Relaxed structures from a DFT study of these cases:
- an N vacancy with added Cl near the interface of Si3N4 on Si(001)
- an N vacancy near the interface of Si3N4 on Si(001)

They can include metastable forms and reference structures, such as a clean host or a free molecule. Learned potentials proposed many of the starting structures, and made any amorphous part.

A periodic cell (ClH18N71Si163, charge +1, net moment 1 μB), relaxed in r2SCAN:
253
Lattice="11.5491 0 0 0 11.5491 0 0.5542 0.4135 28.1478" pbc="T T T"
N 6.846 3.527 0.023
Si 6.567 8.951 0.047
N 11.396 5.03 0.083
N 6.576 10.642 0.144
H 0.055 6.013 0.217
N 4.026 3.941 0.454
N 4.162 0.244 0.58
Si 9.714 0.439 0.824
Si 9.923 4.539 0.963
Si 9.712 8.447 0.983
Si 2.466 3.475 1.131
Si 5.625 3.8 1.204
Si 2.556 11.537 1.241
Si 2.811 7.733 1.316
Si 5.649 11.418 1.414
Si 5.207 7.835 1.54
Si 9.965 2.363 2.228
Si 2.116 5.675 2.336
Si 9.756 6.37 2.38
Si 5.876 5.807 2.501
Si 9.617 10.182 2.504
Si 5.991 1.923 2.575
Si 2.159 9.639 2.573
Si 2.267 1.825 2.703
Si 5.707 9.672 2.931
Si 8.032 2.164 3.723
Si 0.178 6.051 3.691
Si 0.205 2.15 3.785
Si 7.862 6.042 3.768
Si 0.094 9.881 3.762
Si 3.958 5.771 3.879
Si 4.145 1.935 4.048
Si 7.807 9.844 3.961
Si 3.829 9.735 4.218
Si 0.182 4.111 5.108
Si 7.923 4.076 5.116
Si 0.162 7.922 5.139
Si 0.167 0.224 5.183
Si 7.89 0.273 5.219
Si 7.847 7.877 5.242
Si 4.043 3.928 5.296
Si 3.952 7.693 5.316
Si 4.001 0.122 5.484
Si 9.828 4.057 6.505
Si 9.804 7.858 6.548
Si 9.812 0.183 6.578
Si 2.063 4.029 6.557
Si 6.016 4.026 6.551
Si 2.018 7.848 6.606
Si 5.929 7.834 6.6
Si 2.01 0.203 6.675
Si 6.009 0.184 6.668
Si 9.817 2.146 7.896
Si 9.811 5.942 7.927
Si 9.813 9.782 7.927
Si 2.041 2.149 7.974
Si 5.973 2.138 7.964
Si 2.058 5.928 7.952
Si 5.966 5.918 7.952
Si 2.072 9.773 7.961
Si 5.976 9.761 7.961
Si 4.01 2.144 9.279
Si 7.913 2.138 9.282
Si 11.687 2.146 9.329
Si 4.012 5.949 9.277
Si 7.887 5.928 9.301
Si 11.71 5.929 9.324
Si 4.024 9.777 9.287
Si 7.898 9.76 9.311
Si 11.716 9.753 9.33
Si 4.021 0.181 10.585
Si 7.896 0.196 10.593
Si 11.722 0.179 10.612
Si 7.886 4.025 10.693
Si 11.72 4.048 10.723
Si 4.008 4.053 10.662
Si 4.025 7.85 10.669
Si 7.89 7.832 10.675
Si 11.73 7.826 10.713
Si 2.107 0.2 11.946
Si 5.954 0.237 11.914
Si 5.926 4.044 12.023
Si 5.957 7.865 12.029
Si 9.807 11.679 11.956
Si 9.801 4.031 12.072
Si 2.119 4.062 12.07
Si 2.121 7.838 12.078
Si 9.791 7.774 12.059
Si 9.836 2.04 13.301
Si 2.16 2.095 13.348
Si 9.774 9.744 13.301
Si 2.077 9.847 13.309
Si 5.987 9.882 13.253
Si 5.852 2.106 13.357
Si 5.979 5.939 13.424
Si 2.158 5.934 13.529
Si 9.802 5.898 13.526
Si 7.854 2.002 14.533
Si 4.056 10.066 14.545
Si 11.782 1.972 14.642
Si 11.674 9.725 14.649
Si 7.868 9.753 14.665
Si 3.973 2.185 14.873
Si 7.838 5.848 14.887
Si 11.755 5.868 14.892
Si 4.144 6.013 14.892
Si 4.189 8.203 15.851
Si 7.845 11.717 15.948
Si 11.62 11.622 16.018
Si 7.899 3.737 16.057
Si 11.746 3.789 16.098
Si 7.801 7.874 16.118
Si 11.812 7.884 16.142
Si 3.899 11.768 16.219
Si 4.126 4.099 16.369
Si 2.344 8.586 17.159
H 9.691 9.724 17.191
Si 9.698 0.612 17.332
Si 9.814 3.124 17.286
Si 9.767 8.226 17.323
Si 5.923 8.541 17.422
Si 5.981 11.716 17.384
Si 1.856 11.104 17.456
Si 6.177 3.28 17.626
Si 2.043 3.962 17.573
N 6.048 10.138 18.157
N 6.234 1.592 18.434
Cl 2.91 2.3 18.526
N 2.832 7.488 18.461
N 5.699 7.39 18.699
N 9.775 4.016 18.837
H 6.411 6.667 18.754
H 11.694 7.43 18.852
H 6.753 10.081 18.907
N 6.633 4.364 18.956
N 1.285 4.747 18.964
N 1.281 11.609 19.043
Si 4.216 6.906 19.378
N 3.991 5.185 19.458
Si 1.454 7.557 19.493
Si 9.797 11.045 19.491
Si 8.214 4.066 19.668
Si 11.318 4.231 19.692
Si 9.722 8.605 19.662
N 11.016 9.767 19.691
N 8.574 9.942 20.079
Si 6.388 1.707 20.206
Si 5.34 4.343 20.197
Si 1.008 10.321 20.189
Si 0.524 1.109 20.313
Si 2.422 5.091 20.297
N 1.938 8.983 20.392
N 10.385 0.734 20.454
N 0.421 2.805 20.501
N 7.821 2.605 20.594
H 9.766 1.505 20.675
N 5.116 2.749 20.737
N 1.751 6.576 20.825
N 9.206 7.682 21.03
H 3.892 10.399 20.977
N 8.406 5.014 21.098
N 10.989 5.026 21.228
N 4.205 7.265 21.175
H 6.003 8.614 21.172
N 5.97 0.564 21.492
Si 2.668 7.925 21.522
N 1.201 11.501 21.491
H 6.517 5.829 21.602
Si 8.258 9.15 21.629
N 5.768 5.15 21.667
Si 9.61 6.099 21.698
N 3.035 4.479 21.803
N 6.539 9.197 21.816
Si 11.25 3.431 21.96
Si 8.295 3.557 21.989
N 3.934 10.47 21.995
Si 4.889 1.807 22.166
Si 4.282 5.785 22.204
Si 5.665 10.594 22.331
N 3.179 1.621 22.376
N 9.785 2.761 22.371
Si 2.611 11.527 22.488
H 11.545 8.907 22.612
Si 2.51 3.16 22.803
H 11.115 11.472 22.871
N 11.301 8.018 23.037
N 2.401 8.216 23.113
N 0.824 3.038 23.152
N 8.938 9.509 23.238
N 9.34 6.374 23.439
N 7.993 3.786 23.703
N 5.444 2.035 23.826
Si 9.816 8.065 23.84
N 8.23 0.934 23.865
Si 9.115 2.401 23.897
N 4.219 5.991 23.914
Si 1.115 7.482 23.9
N 10.904 11.463 23.871
N 1.376 5.838 24.04
N 6.05 10.839 24.035
N 2.19 10.892 24.07
Si 9.228 11.058 24.184
H 4.449 7.922 24.287
N 3.072 3.561 24.355
H 0.592 5.323 24.427
Si 2.689 9.267 24.427
Si 6.596 0.893 24.463
Si 8.399 5.301 24.48
Si 2.821 5.239 24.729
Si 11.999 2.77 24.796
N 4.316 8.81 24.763
N 7.058 6.295 24.881
Si 0.78 11.543 24.876
N 10.297 2.52 25.049
Si 5.499 5.651 25.008
Si 4.451 2.807 25.056
Si 5.573 9.776 25.316
N 1.397 8.424 25.351
N 1.258 1.518 25.566
N 10.096 8.388 25.569
N 5.228 4.149 25.775
N 11.956 4.123 25.852
N 8.798 10.831 25.865
N 9.107 4.859 26.017
N 6.588 1.031 26.21
Si 10.329 3.724 26.232
N 11.851 10.707 26.228
N 3.914 1.746 26.313
N 6.992 8.836 26.298
Si 11.659 9.02 26.297
Si 6.782 7.07 26.443
Si 8.822 9.221 26.363
N 2.811 5.36 26.473
N 5.205 6.52 26.569
N 4.778 10.591 26.558
Si 2.294 1.733 26.946
Si 5.037 0.659 27.001
H 4.065 10.053 27.034
Si 8.012 11.938 27.038
Si 1.411 4.594 27.13
Si 4.438 5.071 27.056
H 10.321 3.256 27.621
Si 8.578 5.069 27.676
N 7.799 6.575 27.693
N 9.06 1.319 27.907
N 2.043 3.204 27.929
Si 12.008 11.051 27.89
H 2.989 8.328 28.032
N 2.035 11.899 28.012
H 7.726 2.971 28.103
H 8.396 7.303 28.075
N 8.849 8.996 28.076
N 11.623 9.202 28.077

A periodic cell (ClH18N71Si163, charge +1, net moment 1 μB), relaxed in r2SCAN:
253
Lattice="11.5491 0 0 0 11.5491 0 0.5542 0.4135 28.1478" pbc="T T T"
N 6.85 3.527 0.029
N 11.392 5.032 0.101
Si 6.552 8.949 0.056
N 6.544 10.637 0.13
H 0.09 6 0.272
N 4.03 3.929 0.47
N 4.15 0.226 0.58
Si 9.704 0.451 0.804
Si 9.915 4.557 0.988
Si 9.706 8.458 0.984
Si 2.471 3.459 1.15
Si 5.633 3.795 1.217
Si 2.544 11.524 1.246
Si 2.811 7.725 1.325
Si 5.638 11.415 1.419
Si 5.203 7.831 1.553
Si 9.965 2.367 2.216
Si 2.122 5.665 2.341
Si 9.762 6.388 2.384
Si 5.881 5.805 2.509
Si 9.623 10.203 2.487
Si 5.991 1.917 2.578
Si 2.162 9.636 2.575
Si 2.267 1.807 2.71
Si 5.713 9.677 2.934
Si 8.037 2.162 3.72
Si 0.185 6.058 3.698
Si 0.201 2.15 3.783
Si 7.868 6.049 3.773
Si 0.098 9.884 3.762
Si 3.964 5.772 3.886
Si 7.821 9.847 3.955
Si 4.148 1.933 4.054
Si 3.836 9.734 4.22
Si 0.192 4.11 5.1
Si 7.934 4.077 5.111
Si 0.173 7.928 5.135
Si 0.172 0.226 5.183
Si 7.898 0.272 5.218
Si 7.856 7.886 5.239
Si 4.053 3.929 5.298
Si 3.954 7.7 5.316
Si 4.01 0.123 5.487
Si 9.839 4.058 6.5
Si 9.818 7.861 6.543
Si 9.82 0.183 6.583
Si 2.07 4.033 6.556
Si 6.029 4.034 6.553
Si 2.028 7.849 6.608
Si 5.937 7.842 6.595
Si 2.018 0.206 6.678
Si 6.019 0.19 6.672
Si 9.829 2.152 7.897
Si 5.984 5.934 7.95
Si 9.832 5.945 7.914
Si 9.823 9.777 7.931
Si 5.99 2.148 7.967
Si 2.051 2.155 7.975
Si 2.07 5.933 7.951
Si 2.08 9.773 7.962
Si 5.986 9.764 7.961
Si 7.929 2.15 9.293
Si 4.023 2.156 9.279
Si 11.699 2.153 9.334
Si 7.915 5.944 9.287
Si 11.725 5.933 9.321
Si 4.027 5.96 9.275
Si 4.034 9.784 9.288
Si 7.907 9.757 9.315
Si 11.729 9.755 9.335
Si 4.038 0.19 10.582
Si 7.918 0.195 10.592
Si 11.732 0.182 10.614
Si 4.024 4.069 10.663
Si 7.906 4.06 10.688
Si 11.732 4.062 10.724
Si 7.92 7.829 10.686
Si 11.745 7.824 10.718
Si 4.044 7.858 10.676
Si 2.124 0.211 11.94
Si 5.974 0.227 11.905
Si 5.947 4.073 12.017
Si 5.983 7.833 12.032
Si 9.824 11.685 11.965
Si 2.132 4.086 12.068
Si 9.814 4.071 12.071
Si 2.136 7.844 12.084
Si 9.821 7.808 12.082
Si 6.068 9.852 13.223
Si 2.172 2.114 13.331
Si 5.914 2.123 13.31
Si 9.83 2.071 13.271
Si 2.103 9.861 13.305
Si 9.834 9.773 13.353
Si 5.947 5.932 13.482
Si 9.802 5.934 13.542
Si 2.166 5.945 13.552
Si 7.882 2.006 14.541
Si 4.128 9.959 14.465
Si 11.767 2.049 14.592
Si 7.912 9.75 14.691
Si 11.749 9.803 14.718
Si 4.038 2.206 14.78
Si 7.833 5.855 14.896
Si 11.763 5.966 14.902
Si 4.101 5.987 14.997
Si 4.159 8.218 15.943
Si 11.672 3.866 16.046
Si 4.163 11.743 15.978
Si 7.941 11.725 15.972
Si 11.66 11.768 16.041
Si 7.874 3.747 16.058
Si 7.784 7.863 16.138
Si 11.841 7.965 16.209
Si 4.118 3.969 16.446
H 9.639 9.778 17.14
Si 2.155 11.505 17.134
Si 9.789 3.177 17.287
Si 9.756 8.285 17.29
Si 9.758 0.722 17.395
Si 2.36 8.556 17.354
Si 6.087 11.685 17.391
Si 1.936 3.862 17.511
Si 5.92 8.518 17.465
Si 6.194 3.23 17.649
N 2.106 10.144 18.199
N 6.088 10.12 18.182
N 6.267 1.555 18.451
Cl 2.366 1.728 18.469
N 2.753 7.333 18.518
N 5.64 7.355 18.726
N 9.76 4.014 18.858
H 6.397 6.689 18.855
H 11.581 7.151 18.891
H 6.817 10.067 18.909
N 6.638 4.324 18.964
N 1.313 4.515 18.994
N 3.998 5.069 19.445
Si 4.175 6.802 19.406
Si 1.346 7.293 19.542
N 11.083 9.898 19.466
Si 9.846 11.121 19.54
Si 9.792 8.668 19.592
Si 8.209 4.057 19.699
Si 11.278 4.15 19.749
Si 1.211 10.13 19.749
N 8.646 9.965 20.045
Si 6.398 1.674 20.231
Si 5.352 4.278 20.204
Si 2.465 4.899 20.311
N 1.651 8.715 20.488
N 7.806 2.611 20.647
N 11.871 2.781 20.63
N 5.084 2.684 20.708
N 10.285 0.598 20.792
N 1.733 6.331 20.849
H 3.98 10.267 20.881
N 1.516 11.435 20.854
H 9.632 1.353 21.007
N 9.284 7.727 20.976
H 6.078 8.649 21.046
Si 11.875 1.131 21.127
N 8.377 5.042 21.105
N 10.946 5.059 21.227
N 4.147 7.16 21.176
N 5.972 0.538 21.504
Si 2.574 7.741 21.528
H 6.51 5.778 21.603
Si 8.31 9.167 21.59
N 5.769 5.09 21.669
Si 9.593 6.138 21.685
N 6.585 9.186 21.749
N 3.087 4.357 21.829
N 3.966 10.386 21.896
Si 8.252 3.6 22.036
Si 11.214 3.541 22.057
Si 4.859 1.769 22.165
Si 4.281 5.703 22.228
Si 5.683 10.551 22.307
Si 2.624 11.442 22.278
N 3.139 1.557 22.369
N 9.755 2.838 22.441
H 11.575 8.779 22.508
Si 2.494 3.099 22.858
H 10.998 11.413 22.877
N 11.293 7.964 23.042
N 2.396 8.096 23.111
N 0.805 3.124 23.224
N 8.94 9.518 23.214
N 9.291 6.397 23.421
N 7.934 3.805 23.746
N 5.419 2.015 23.816
Si 9.806 8.075 23.834
N 8.207 0.94 23.864
Si 9.07 2.422 23.947
N 4.213 5.944 23.925
Si 1.093 7.43 23.93
N 2.09 10.827 23.851
N 10.862 11.447 23.884
N 6.042 10.808 24.011
N 1.355 5.79 24.091
Si 9.192 11.057 24.194
H 4.43 7.911 24.254
Si 2.659 9.235 24.346
N 3.073 3.524 24.388
Si 6.571 0.87 24.452
H 0.593 5.279 24.529
Si 8.378 5.325 24.498
N 4.293 8.81 24.707
Si 11.968 2.755 24.843
Si 2.817 5.202 24.757
Si 0.784 11.529 24.81
N 7.036 6.308 24.895
Si 5.492 5.635 25.03
N 10.265 2.506 25.091
Si 4.458 2.788 25.079
N 1.389 8.419 25.333
Si 5.549 9.758 25.304
N 1.277 1.491 25.53
N 10.085 8.396 25.557
N 5.232 4.132 25.795
N 11.935 4.091 25.909
N 8.775 10.823 25.865
N 9.107 4.884 26.024
N 6.562 1.007 26.193
N 11.901 10.701 26.186
N 3.911 1.726 26.32
Si 10.299 3.722 26.268
N 6.968 8.833 26.296
Si 11.656 9.026 26.281
Si 8.806 9.214 26.368
N 2.805 5.337 26.493
Si 6.757 7.073 26.459
N 4.734 10.575 26.529
N 5.183 6.511 26.578
Si 2.292 1.717 26.946
Si 5.024 0.63 27.008
H 4.03 10.032 27.012
Si 7.987 11.933 27.039
Si 4.433 5.056 27.078
Si 1.406 4.578 27.168
H 10.259 3.256 27.651
Si 8.575 5.082 27.694
N 7.78 6.58 27.702
N 9.032 1.32 27.897
N 2.045 3.183 27.943
Si 11.998 11.062 27.857
H 2.989 8.324 28.04
N 11.598 9.225 28.05
N 2.03 11.888 28.008
H 7.742 2.972 28.119
H 8.37 7.31 28.092
N 8.833 8.996 28.076

A periodic cell (ClH18N71Si163, charge -1, net moment 1 μB), relaxed in r2SCAN:
253
Lattice="11.5491 0 0 0 11.5491 0 0.5542 0.4135 28.1478" pbc="T T T"
N 6.841 3.524 0.021
N 11.385 5.033 0.071
Si 6.569 8.947 0.063
N 6.566 10.636 0.138
H 0.072 6.004 0.243
N 4.025 3.942 0.453
N 4.16 0.243 0.577
Si 9.707 0.444 0.832
Si 9.92 4.542 0.974
Si 9.713 8.446 0.999
Si 2.464 3.481 1.139
Si 5.625 3.798 1.21
Si 2.553 11.534 1.246
Si 2.811 7.733 1.317
Si 5.645 11.416 1.419
Si 5.204 7.829 1.544
Si 9.967 2.366 2.224
Si 2.116 5.675 2.336
Si 9.757 6.37 2.379
Si 5.877 5.804 2.506
Si 9.616 10.192 2.499
Si 5.987 1.921 2.575
Si 2.159 9.641 2.57
Si 2.262 1.822 2.697
Si 5.706 9.673 2.929
Si 8.03 2.163 3.719
Si 0.177 6.051 3.698
Si 0.201 2.148 3.786
Si 7.862 6.039 3.772
Si 0.095 9.878 3.765
Si 3.956 5.771 3.881
Si 4.138 1.933 4.047
Si 7.81 9.837 3.958
Si 3.83 9.725 4.217
Si 0.184 4.107 5.107
Si 7.925 4.072 5.117
Si 0.164 7.919 5.142
Si 0.167 0.222 5.183
Si 7.888 0.268 5.214
Si 7.845 7.876 5.244
Si 4.041 3.925 5.295
Si 3.943 7.693 5.321
Si 3.997 0.119 5.477
Si 9.829 4.053 6.508
Si 9.81 0.178 6.577
Si 2.062 4.023 6.562
Si 6.014 4.023 6.552
Si 2.016 7.835 6.617
Si 5.925 7.828 6.602
Si 9.804 7.851 6.551
Si 2.01 0.194 6.677
Si 6.005 0.181 6.665
Si 9.819 2.141 7.896
Si 9.81 5.937 7.929
Si 9.809 9.776 7.924
Si 2.044 2.141 7.976
Si 5.973 2.134 7.964
Si 2.055 5.918 7.961
Si 5.965 5.915 7.952
Si 2.067 9.764 7.964
Si 5.971 9.757 7.959
Si 4.012 2.135 9.286
Si 7.914 2.134 9.285
Si 11.69 2.137 9.334
Si 4.013 5.937 9.284
Si 7.884 5.922 9.304
Si 11.708 5.918 9.331
Si 11.711 9.748 9.334
Si 4.019 9.77 9.292
Si 7.894 9.754 9.309
Si 4.023 0.173 10.596
Si 7.897 0.189 10.596
Si 11.721 0.171 10.621
Si 4.011 4.043 10.674
Si 7.886 4.022 10.701
Si 11.72 4.04 10.73
Si 4.023 7.841 10.676
Si 7.885 7.828 10.678
Si 11.724 7.819 10.718
Si 5.958 0.228 11.921
Si 2.107 0.192 11.956
Si 5.929 4.033 12.035
Si 5.954 7.856 12.037
Si 9.805 11.672 11.961
Si 9.802 4.023 12.076
Si 2.118 4.053 12.077
Si 2.116 7.831 12.081
Si 9.785 7.766 12.06
Si 9.834 2.034 13.306
Si 9.772 9.735 13.305
Si 2.08 9.837 13.318
Si 5.989 9.874 13.263
Si 2.161 2.089 13.361
Si 5.855 2.094 13.37
Si 5.979 5.931 13.434
Si 2.155 5.929 13.536
Si 9.804 5.893 13.53
Si 7.859 1.993 14.544
Si 11.776 1.965 14.648
Si 4.057 10.058 14.556
Si 7.873 9.743 14.673
Si 11.675 9.72 14.654
Si 3.976 2.174 14.885
Si 7.841 5.837 14.893
Si 11.753 5.86 14.904
Si 4.141 6.005 14.899
Si 4.191 8.194 15.863
Si 11.625 11.616 16.025
Si 7.845 11.707 15.961
Si 7.903 3.731 16.068
Si 11.751 3.776 16.108
Si 7.802 7.865 16.126
Si 11.817 7.879 16.15
Si 3.901 11.759 16.233
Si 4.132 4.088 16.372
Si 2.344 8.588 17.165
H 9.685 9.72 17.223
Si 9.703 0.607 17.337
Si 9.822 3.109 17.289
Si 9.769 8.22 17.326
Si 5.927 8.533 17.428
Si 5.982 11.705 17.39
Si 1.859 11.1 17.457
Si 6.178 3.268 17.621
Si 2.044 3.959 17.567
N 6.044 10.127 18.175
N 6.241 1.58 18.446
N 2.839 7.486 18.473
Cl 2.913 2.307 18.556
H 6.405 6.644 18.744
N 5.709 7.385 18.717
N 9.777 4.008 18.845
H 11.695 7.426 18.866
H 6.767 10.071 18.906
N 6.634 4.355 18.961
N 1.287 4.746 18.97
N 1.285 11.605 19.051
Si 4.22 6.904 19.384
N 3.995 5.184 19.468
Si 1.459 7.554 19.498
Si 9.804 11.041 19.489
Si 8.216 4.06 19.668
Si 11.32 4.226 19.692
Si 9.729 8.597 19.663
N 11.021 9.761 19.704
N 8.581 9.936 20.084
Si 6.391 1.701 20.207
Si 5.344 4.338 20.199
Si 1.013 10.318 20.193
Si 0.526 1.103 20.313
Si 2.423 5.088 20.298
N 1.94 8.979 20.403
N 10.388 0.724 20.466
N 0.421 2.799 20.505
N 7.823 2.6 20.601
H 9.768 1.499 20.671
N 5.122 2.746 20.746
N 1.752 6.572 20.832
N 9.211 7.678 21.037
H 3.894 10.393 20.982
N 8.407 5.01 21.101
N 10.991 5.021 21.232
N 4.206 7.262 21.185
H 6.017 8.627 21.153
N 5.973 0.561 21.498
Si 2.668 7.919 21.529
N 1.203 11.498 21.499
H 6.517 5.826 21.606
Si 8.266 9.148 21.63
N 5.77 5.144 21.672
Si 9.611 6.094 21.701
N 3.035 4.475 21.806
N 6.545 9.194 21.817
Si 11.252 3.427 21.961
Si 8.297 3.553 21.991
N 3.938 10.467 22
Si 4.894 1.804 22.171
Si 4.284 5.779 22.205
Si 5.669 10.591 22.334
N 3.183 1.616 22.381
N 9.788 2.759 22.375
Si 2.613 11.523 22.492
H 11.546 8.904 22.617
Si 2.513 3.157 22.805
H 11.114 11.47 22.873
N 11.303 8.017 23.046
N 2.402 8.214 23.12
N 0.827 3.034 23.152
N 8.94 9.505 23.241
N 9.344 6.369 23.444
N 7.994 3.781 23.706
N 5.447 2.032 23.83
Si 9.816 8.062 23.847
N 8.232 0.93 23.868
Si 9.118 2.397 23.9
N 4.22 5.987 23.915
Si 1.117 7.482 23.908
N 10.905 11.459 23.874
N 1.377 5.837 24.044
N 6.053 10.834 24.037
N 2.192 10.888 24.074
Si 9.229 11.054 24.191
H 4.452 7.919 24.284
N 3.074 3.559 24.356
H 0.597 5.322 24.442
Si 2.692 9.264 24.434
Si 6.598 0.889 24.469
Si 8.402 5.294 24.485
Si 2.823 5.237 24.732
Si 12.002 2.768 24.797
N 4.321 8.805 24.763
N 7.059 6.289 24.881
Si 0.781 11.541 24.88
N 10.302 2.516 25.049
Si 5.5 5.648 25.01
Si 4.452 2.804 25.061
Si 5.578 9.77 25.321
N 1.398 8.424 25.359
N 1.261 1.517 25.565
N 10.096 8.387 25.573
N 5.228 4.147 25.776
N 11.958 4.122 25.849
N 8.794 10.826 25.866
N 9.109 4.849 26.02
N 6.586 1.029 26.21
Si 10.333 3.717 26.238
N 11.849 10.708 26.231
N 3.914 1.742 26.312
N 6.992 8.83 26.293
Si 11.659 9.022 26.308
Si 6.784 7.067 26.444
Si 8.82 9.218 26.37
N 2.811 5.361 26.473
N 4.771 10.59 26.55
N 5.206 6.518 26.566
Si 5.036 0.655 27.006
Si 2.295 1.732 26.951
H 4.081 10.044 27.049
Si 8.009 11.935 27.046
Si 1.41 4.594 27.133
Si 4.437 5.071 27.061
H 10.338 3.241 27.62
Si 8.581 5.061 27.684
N 7.806 6.571 27.685
N 9.059 1.321 27.899
N 2.045 3.205 27.925
Si 12.002 11.058 27.897
H 2.993 8.331 28.031
N 2.037 11.896 28.007
H 7.73 2.969 28.115
H 8.394 7.299 28.081
N 8.848 8.993 28.079
N 11.619 9.206 28.08
